r2SCAN+SOC predicts that a Pb dopant on a vanadium site (Pb(V)) in A15 V3Pt in Pm-3n, cubic (site fraction 1/24) has a mean density of states in a window of roughly ±0.4 eV centred on E_F of 1.046 states/eV per atom.
DFT-r2SCAN gives a Sc dopant on a Lu site (Sc(Lu)) in M-type LuTaO4 in C2/c, monoclinic (site fraction 1/4) a lattice parameter a of 6.893 Å, a unit-cell parameter b of 10.79 Å, a unit-cell edge length c of 5.015 Å, a mean distance between the dopant and its 8 nearest neighbours of 2.272 Å and a relative change in volume per atom of -1.780 %.
r2SCAN+SOC predicts that MgPt7 in Fm-3m, cubic has a mean density of states in a window of roughly ±0.4 eV centred on E_F of 0.939 states/eV per atom.
DFT-r2SCAN gives ordered PbSnS0.5Te0.25Se1.25 in Pm, monoclinic a theoretical density of 6.842 g/cm3, a nearest-neighbor distance averaged over all atoms of 2.886 Å, a lattice parameter a of 7.582 Å, a unit-cell parameter b of 4.306 Å, a unit-cell edge length c of 14.29 Å and a β (conventional cell) of 100.5 degrees.
SCAN+rVV10 predicts that the (10-11) surface of NbMo6 in R-3m (7.6 Å film) has a mean density of states in a window of roughly ±0.2 eV centred on E_F of 0.906 states/eV per atom.
DFT-PBEsol predicts that a neutral Ge interstitial (Ge(i)) in La3Pt4Ge4 in Immm, orthorhombic (33-atom host supercell, chemical potentials taken from the elemental phases) has a formation energy E_f of 1.42 eV.
ωB97X gives ordered In0.2Ga0.6Al0.2P0.8Sb0.2 in Pm, monoclinic a theoretical energy band gap of 5.00 eV.
r2SCAN+rVV10 gives a Pd dopant on a Rh site (Pd(Rh)) (site 2 of 2) in RhSi3As2 in P1, triclinic (site fraction 1/6) a theoretical widest band gap in the vicinity of the Fermi level of 0.206 eV and a theoretical E_gap (HOMO-LUMO) of 0.000 eV.
DFT-HSE06 predicts that Pd5CuGa6 in Cmmm, orthorhombic has a mean density of states in a window of roughly ±0.4 eV centred on E_F of 0.245 states/eV per atom.
mBEEF gives the Y3GeC (100) surface in Cmcm, orthorhombic (thickness t = 5.5 Å) (remark: doubtful: the cells may differ in a second way, such as a distortion that only some of them made, so their differences needn't come from the stated change) a workfunction of 2.78 eV.
DFT-r2SCAN gives a neutral Ba interstitial in Ba3Sc2O7 in I4/mmm (24-atom cell) a displacement d_max of the most displaced host atom of 0.456 Å.
DFT-HSE06 predicts that a neutral Te-on-Cr antisite in PdCr2Te4 in I41/amd (28-atom cell) has a mean density of states in a window of roughly ±0.4 eV centred on E_F of 0.395 states/eV per atom, a spin polarization around the Fermi energy of -2.66 %, a net spin magnetisation per cell of 19.17 μB and a maximum atom-resolved spin moment of 3.349 μB.